Simulation summary

NiMo5 (Cmmm) | r2SCAN | bulk modulus: 251 GPa
MnIrCoSn (F-43m) | PBEsol+SOC | net magnetic moment: 1.25 μB/atom